According to PET-OMat-S (machine-learned potential), ScTaGa2As2 [F222] has a heat of formation of -0.38 eV/atom.
At the DFT (PBE) level, the (001) surface plane of Rh1 Ru1 [#12] (4.6 Å film) shows a near-Fermi-level density of states (DOS, window half-width ≈ 0.2 eV) of 1.841 states/eV per atom.